ordered InSe₀.₅S₀.₅(100) slab (Pmn2₁), 10.1-Å-thick slab by DFT-PBEsol => surface energy per unit area 0.54 J m-2
MgNbCo₂(110) slab (Fm-3m), 10.6-Å-thick slab by DFT-r2SCAN => surface energy per unit area 2.14 J m-2
Ru₅Rh(100) slab (C2/m), 4.7-Å-thick slab by DFT-PBEsol => surface energy per unit area 3.30 J m-2
VNbO4 (Pbcn), (010) surface, 5.7 Å film by WC (remark: doubtful: it includes the strain energy of another functional's geometry) => surface energy per unit area 1.17 J m-2
Co₃Ga₂(110) slab (P4/mmm), 4.0-Å-thick slab by DFT-PBEsol => surface energy per unit area 1.92 J m-2
Fe₃Sn(111) slab (Pm-3m), 8.6-Å-thick slab by DFT-PBEsol => surface energy per unit area 1.38 J m-2
Cs₂ThH₂S₄(110) slab (P-1), 9.8-Å-thick slab by DFT-HSE06 => surface energy per unit area 0.29 J m-2
NbNi₃(0001) slab (R-3m), 6.4-Å-thick slab by DFT-PBEsol => surface energy per unit area 2.40 J m-2
Zr₂ZnC(001) slab (Cmcm), 4.5-Å-thick slab by AM05 (remark: doubtful: it includes the strain energy of another functional's geometry) => surface energy per unit area 1.87 J m-2
ordered Ta₀.₅Nb₀.₅Se₄(100) slab (P422), 17.6-Å-thick slab by MACE-MPA-0 (machine-learned potential) => surface energy per unit area 0.06 J m-2
avogadrite (potassium fluoborate) (Pnma), (100)-oriented surface, 13.0-Å-thick slab by PET-MAD-S 1.6+D3(BJ) (machine-learned potential) => surface energy per unit area 0.35 J m-2
Ge₅SSe₃Te(11-20) slab (R3m), 4.0-Å-thick slab by DFT-HSE06 => surface energy per unit area 0.14 J m-2